Calculated properties

rock-salt SnAs (Fm-3m), (110) surface, 4.0 Å film; r2SCAN; work function 5.08 eV
Fe (P6/mmm), (10-10) surface, 4.5 Å film; MEAM (force field); surface energy 1.98 J/m2; vs expt.: Fe (phase not stated): mean surface energy = 1.95 J/m² (solid-vapor surface)
BaSbGaS4 (P21/m, No. 11), germanium substituting for gallium, 1 out of 4; PBEsol+D3(BJ) (remark: doubtful: it includes the strain energy of another functional's geometry); substitution energy 1.27 eV
Zr4Pt2Pd2AlGa3 (Imm2, No. 44); HSE06; density of states within about 0.4 eV of the Fermi level 0.505 states/eV per atom
Mg2RuH4 (Cmcm, No. 63), sodium substituting for magnesium, 1 out of 16; HSE06; calculated widest gap near the Fermi level 1.304 eV; calculated gap between filled and empty levels 0.000 eV
Ti3WMo2B4 (Amm2); r2SCAN; lattice constant a 3.158 Å; lattice constant b 8.447 Å; lattice constant c 8.468 Å
Fe4Pt2Pd2Ni (C2/m), (100) surface, 10.7 Å film; HSE06; work function 4.30 eV
Pd7SnGe2 (I4/mmm, No. 139), (100) facet, 8.0 Å thick; PBEsol; density of states within about 0.2 eV of the Fermi level 0.446 states/eV per atom